Simulation summary

compound & symmetry & system & method & r2SCAN+rVV10 work of adhesion W$_{ad}$ with Al(001) [J m-2] & wetting ratio with the aluminum (001) surface calculated using r2SCAN with the rVV10 van der Waals correction \\
\hline
Ag$_{3}$Al & Pm$\bar{3}$m & partner: Al(001), face: (1 0 0) & r2SCAN+rVV10 & 2.53 & 1.03 \\
FeZn & P4/mmm & - & r2SCAN+rVV10 & 4.14 & 1.691 \\